First-principles data

When Fe2P2O7 (C2/m) is calculated with r²SCAN+U shifted to the HSE06 gap, the n$_∞$ is 1.73, the ε$_{inf}$ is 2.98, the 589 nm refractive index is 1.74, the optical anisotropy Δn in the long-wavelength limit is 0.025, the birefringence at 589 nm is 0.028 and the Abbe number V$_d$ is 57.

When Bi$_2$OS$_2$ (Cmc2$_1$) is calculated with r²SCAN shifted to the HSE06 gap, the n$_∞$ is 3.12, the ε$_{inf}$ is 9.75, the 589 nm refractive index is 3.60, the optical anisotropy Δn in the long-wavelength limit is 0.306, the birefringence at 589 nm is 0.437 and the direct absorption onset at α = 1 μm⁻¹ is 2.37 eV.

When ZnMnSnF$_6$ (P$\bar{3}$1c) is calculated with r²SCAN+U shifted to the HSE06 gap, the n$_∞$ is 1.66, the ε$_{inf}$ is 2.74, the 589 nm refractive index is 1.69, the optical anisotropy Δn in the long-wavelength limit is 0.002, the birefringence at 589 nm is 0.001 and the Abbe number V$_d$ is 30.

We ran r²SCAN shifted to the HSE06 gap on SrZn$_3$(CO$_3$)$_4$ (R32) and found that its n$_∞$ is 1.71, its ε$_{inf}$ is 2.92, its 589 nm refractive index is 1.73, its optical anisotropy Δn in the long-wavelength limit is 0.179, its birefringence at 589 nm is 0.188 and its Abbe number V$_d$ is 61.

We ran r²SCAN+rVV10 shifted to the HSE06 gap on C$_{14}$H$_{10}$Cl$_4$ (P2$_1$) and found that its n$_∞$ is 1.80, its ε$_{inf}$ is 3.23, its 589 nm refractive index is 1.84, its optical anisotropy Δn in the long-wavelength limit is 0.036, its birefringence at 589 nm is 0.040 and its Abbe number V$_d$ is 26.

When CsCaScBr$_6$ (P312) is calculated with r²SCAN+rVV10 shifted to the HSE06 gap, the n$_∞$ is 1.71, the ε$_{inf}$ is 2.93, the 589 nm refractive index is 1.75, the optical anisotropy Δn in the long-wavelength limit is 0.006, the birefringence at 589 nm is 0.007 and the Abbe number V$_d$ is 27.

We ran r²SCAN shifted to the HSE06 gap on Cu3O2(BO3) (P21/c) and found that its n$_∞$ is 3.27, its ε$_{inf}$ is 10.7, its 589 nm refractive index is 2.19, its optical anisotropy Δn in the long-wavelength limit is 1.151, its birefringence at 589 nm is 1.521 and its direct absorption onset at α = 1 μm⁻¹ is 1.15 eV.

We ran r²SCAN+rVV10 shifted to the HSE06 gap on C$_2$H$_7$N (P2$_1$/c) and found that its n$_∞$ is 1.56, its ε$_{inf}$ is 2.43, its 589 nm refractive index is 1.57, its optical anisotropy Δn in the long-wavelength limit is 0.012, its birefringence at 589 nm is 0.013 and its Abbe number V$_d$ is 68.

We ran r²SCAN shifted to the HSE06 gap on LiSmO$_2$ (P2$_1$/c) and found that its n$_∞$ is 1.95, its ε$_{inf}$ is 3.79, its 589 nm refractive index is 1.98, its optical anisotropy Δn in the long-wavelength limit is 0.018, its birefringence at 589 nm is 0.019 and its Abbe number V$_d$ is 43.

When C$_{14}$H$_{14}$BrNO$_3$ (P$\bar{1}$) is calculated with r²SCAN+rVV10 shifted to the HSE06 gap, the n$_∞$ is 1.83, the ε$_{inf}$ is 3.35, the 589 nm refractive index is 1.92, the optical anisotropy Δn in the long-wavelength limit is 0.414, the birefringence at 589 nm is 0.545 and the Abbe number V$_d$ is 11.

We ran r²SCAN shifted to the HSE06 gap + SOC on NaBiGeS$_3$ (P2$_1$/m) and found that its n$_∞$ is 2.99, its ε$_{inf}$ is 8.95, its 589 nm refractive index is 3.54, its optical anisotropy Δn in the long-wavelength limit is 0.590, its birefringence at 589 nm is 1.129 and its direct absorption onset at α = 1 μm⁻¹ is 1.58 eV.

We ran r²SCAN+rVV10 shifted to the HSE06 gap on Li$_2$BaGeTeS$_3$ (Cm) and found that its n$_∞$ is 2.28, its ε$_{inf}$ is 5.20, its 589 nm refractive index is 2.40, its optical anisotropy Δn in the long-wavelength limit is 0.099, its birefringence at 589 nm is 0.130 and its direct absorption onset at α = 1 μm⁻¹ is 3.35 eV.

We ran r²SCAN shifted to the HSE06 gap on PbBiO(AsO$_4$) (C2/m) and found that its n$_∞$ is 2.13, its ε$_{inf}$ is 4.52, its 589 nm refractive index is 2.19, its optical anisotropy Δn in the long-wavelength limit is 0.077, its birefringence at 589 nm is 0.087 and its Abbe number V$_d$ is 25.

When TmLuCu$_2$O$_2$Se$_2$ (P4mm) is calculated with r²SCAN shifted to the HSE06 gap, the n$_∞$ is 2.61, the ε$_{inf}$ is 6.81, the 589 nm refractive index is 2.80, the optical anisotropy Δn in the long-wavelength limit is 0.077, the birefringence at 589 nm is 0.151 and the direct absorption onset at α = 1 μm⁻¹ is 2.32 eV.

We ran r²SCAN+rVV10 shifted to the HSE06 gap on NaDySe$_2$ (R$\bar{3}$m) and found that its n$_∞$ is 2.36, its ε$_{inf}$ is 5.56, its 589 nm refractive index is 2.51, its optical anisotropy Δn in the long-wavelength limit is 0.130, its birefringence at 589 nm is 0.175 and its Abbe number V$_d$ is 12.

We ran r²SCAN shifted to the HSE06 gap on potassium metaplumbate (Pnma) and found that its n$_∞$ is 1.88, its ε$_{inf}$ is 3.53, its 589 nm refractive index is 1.97, its optical anisotropy Δn in the long-wavelength limit is 0.084, its birefringence at 589 nm is 0.113 and its direct absorption onset at α = 1 μm⁻¹ is 2.80 eV.